First-principles data

Calculations on trigonal GaAl4BN6 (P3m1) with PBE yield a hole mass (harmonic mean over directions) of 0.824 m_e.